First-principles data

crystal & symmetry & theory & onset of direct absorption at 1 per μm [eV] & calculated onset above band gap [eV] & onset of direct absorption at 10 per μm [eV] & direct absorption at 589 nm [per μm] & efficiency of an ideal solar cell 0.5 μm thick by direct absorption [%] \\
\hline
O3-type KCrO$_2$ & - & r2SCAN+U shifted to the HSE06 gap & 4.73 & 0.17 & 5.00 & 0.00 & 0.0 \\
orthorhombic RbTl$_2$Br$_3$ & Immm & r2SCAN shifted to the HSE06 gap+SOC & 3.34 & 0.01 & 3.65 & 0.00 & 2.0 \\
monoclinic C$_{16}$H$_{18}$N$_2$O$_3$ & P2$_1$ & r2SCAN+rVV10 shifted to the HSE06 gap & 4.33 & 0.06 & 4.44 & 0.00 & 0.0 \\
triclinic C$_{10}$H$_8$N$_2$Se & P-1 & r2SCAN+rVV10 shifted to the HSE06 gap & 4.00 & 0.21 & 4.02 & 0.00 & 0.0 \\
RbTlCdF4 & I4mm & r2SCAN shifted to the HSE06 gap & 5.39 & 0.12 & 5.41 & 0.00 & 0.0 \\
Rb2MgPd2O6 & C2/m & r2SCAN shifted to the HSE06 gap & 3.36 & 0.20 & 3.45 & 0.00 & 1.8 \\
orthorhombic RbSrBr$_2$Cl & Cmcm & r2SCAN+rVV10 shifted to the HSE06 gap & 5.99 & 0.16 & 6.50 & 0.00 & 0.0 \\
Sr2GeSe2S2 & Ama2 & r2SCAN+rVV10 shifted to the HSE06 gap & 3.79 & 0.58 & 3.96 & 0.00 & 0.4 \\
C19H14O4 & P-1 & r2SCAN+rVV10 shifted to the HSE06 gap & 3.79 & 0.08 & 3.85 & 0.00 & 0.3 \\
orthorhombic KCuZnS$_2$ & Cmme & r2SCAN shifted to the HSE06 gap & 3.55 & 0.23 & 4.05 & 0.00 & 1.2 \\
orthorhombic CsNaSnO$_3$ & Cmcm & r2SCAN shifted to the HSE06 gap & 3.86 & 0.33 & 4.99 & 0.00 & 0.4 \\
triclinic Mg$_2$HfVO$_6$ & P1 & r2SCAN+U shifted to the HSE06 gap & 2.96 & 0.05 & 4.79 & 0.00 & 4.1 \\
monoclinic NaZn$_3$F$_7$ & C2/c & r2SCAN shifted to the HSE06 gap & 6.93 & 1.62 & 7.79 & 0.00 & 0.0 \\
tetragonal Rb$_2$BaTa$_2$O$_7$ & I4/mmm & r2SCAN shifted to the HSE06 gap & 4.70 & 1.11 & 4.87 & 0.00 & 0.0 \\
rhombohedral CmHI$_2$ & R3m & r2SCAN+rVV10 shifted to the HSE06 gap & 3.90 & 0.18 & 4.36 & 0.00 & 0.1 \\
orthorhombic TlPb$_2$PuCl$_8$ & Pmmm & r2SCAN+rVV10 shifted to the HSE06 gap & 4.98 & 1.81 & 5.97 & 0.00 & 0.2 \\